Calculated properties

Co2MnTa [Fm-3m, #225] by r2SCAN+rVV10 => volume 13 Å³/atom
D019 WCo3 [P63/mmc], In substituting for W, 1 in 6 by PBEsol+DMFT => largest long-lived d-shell local moment in the paramagnetic state 0.240 μ_B, largest unscreened (instantaneous) d-shell local moment 1.462 μ_B
ZrPbO3 [R-3c, #167] by HSE06 => optical transition energy (median) 7.738 eV
Au4Pd3 [Immm, #71], point defect Va_Pd^× (next to 9 Au and 3 Pd), 35-atom simulation cell, Au-rich chemical potentials by r2SCAN => ΔE_f 0.6 eV
Mo2TiGe6 [C222, #21] by PBEsol => volume 15 Å³/atom
ScCuOS [R-3m], (11-20) surface, 9.0 Å film by r2SCAN => ionization potential 5.0 eV
Ru2CaC2 [I4/mmm, #139], (100) surface plane, 5.7 Å slab by r2SCAN+SOC => average DOS within approximately ±0.2 eV of the Fermi level 0.465 states/eV per atom
Ga2RhSr6 [P-62m, #189] by PET-OMAD-S (machine-learned potential) => formation energy per atom -0.2 eV/atom
MoZr2Mg [P4/mmm, #123], (110) surface plane, 9.6 Å slab by r2SCAN => mean nearest-neighbour distance 2.826 Å, film thickness (nucleus to nucleus) 7.378 Å, minimum distance between any two atoms 2.690 Å
FeCuSb [R3m, #160], (11-20) surface plane, 6.1 Å slab by SOGGA (remark: doubtful: the cells may differ in a second way, such as a distortion that only some of them made, so their differences needn't come from the stated change) => average DOS within approximately ±0.2 eV of the Fermi level 0.444 states/eV per atom, DOS spin polarization near E_F -21.66 %, maximum site-projected spin moment 2.602 μ_B
Co4Se4Br3Cl [P1] by rVV10 (remark: doubtful: it relaxed to a cell whose proportions differ from the given one's by over 8%) => effective mass of electrons 0.52 mₑ
stannite CuZn2InS4 [I-42m], (100) surface, 8.1 Å film by r2SCAN+D3(BJ)-ATM+SOC (remark: doubtful: it includes the strain energy of another functional's geometry) => surface energy γ 1.2 J/m^2
Zn4CdTe5 [I-4, #82], (100) surface plane, 19.4 Å slab by HSE06 => ionization potential 5.8 eV
Pt5P2 [C2/c, #15] by PET-OMAD-S (machine-learned potential) => formation energy per atom -0.4 eV/atom
TiYNO2 [I212121, #24], point defect C_N, 1 of 8 replaced by PBEsol => total magnetic moment per cell 1 μ_B, maximum site-projected spin moment 0.333 μ_B
InMg2NaSe4 [Ama2, #40] by mBEEF => volume 28 Å³/atom
CoPtO2 [R-3m, #166], point defect Mo_Co, 1 of 7 replaced by r2SCAN => energy of substitution 0.5 eV
Zr6HfC2N5 [Imm2, #44], point defect B_N (site 4 of 5), 1 of 10 replaced by HSE06 => average DOS within approximately ±0.4 eV of the Fermi level 0.222 states/eV per atom
D022 VAl3 [I4/mmm], Bi substituting for Al (site 1 of 2), 1 in 27 by LDA (remark: doubtful: it includes the strain energy of another functional's geometry) => energy of substitution 3.2 eV
MoTaSi, film, in (010) orientation,, ~12 Å thick ({100} of the parent tetragonal lattice), outermost Ta replaced by V by PBEsol+DMFT => largest long-lived d-shell local moment in the paramagnetic state 0.997 μ_B, largest unscreened (instantaneous) d-shell local moment 2.129 μ_B, ratio of the quasiparticle effective mass to the band mass 1.369
CoMg2Br6 [P-31m, #162], 2D sheet, 2 monolayers by vdW-DF2 => maximum site-projected spin moment 2.465 μ_B
TiNb3C2Ge2 [P3m1, #156], vanadium-on-titanium substitution, 1 of 4 replaced by HSE06 => average DOS within approximately ±0.4 eV of the Fermi level 0.340 states/eV per atom
La5PSe4 [I4/mmm, #139], point defect P_i^×, supercell of 30 atoms by PBEsol => average DOS within approximately ±0.4 eV of the Fermi level 0.414 states/eV per atom
GaBa [I4/mmm, #139], point defect Sn_Ga, Sn doping level: 25% by PBEsol (remark: doubtful: the cells may differ in a second way, such as a distortion that only some of them made, so their differences needn't come from the stated change) => average DOS within approximately ±0.4 eV of the Fermi level 0.674 states/eV per atom